Na2MgSe2 (#72) by DFT-PBEsol → lowest Γ-point phonon frequency excluding acoustic modes (imaginary reported as negative) 31.21 cm-1, orientationally averaged electronic relative permittivity ε_r,∞ 4.424, static refractive index n(0) averaged over directions 2.103
MnFePt6 (P4/mmm), +1.5% biaxial strain in the (100) plane, other dimensions held by DFT-PBEsol → net magnetization 1.1 μ_B/atom